Computed values

## amorphous form of InGaZnO<sub>4</sub>, Zn atom (bonded to 4 O; 3.46 Å from the defect) at an O vacancy holding one H (charge -1; as H on metal; the missing O was bonded to 2 In, 1 Ga and 1 Zn; nearest metals In at 2.1 Å, Ga at 2.1 Å, Zn at 2.2 Å, In at 2.3 Å and Zn at 3.3 Å)
r2SCAN results
remark: such values missed their lab check; a learned potential made the glass; it may ionize in a larger cell; metals trap two of the electrons, and in HSE06 such forms are almost never as stable as charge +1
⁶⁷Zn quadrupolar coupling constant C_Q: 19.9 MHz
asymmetry parameter η of the electric field gradient tensor: 0.44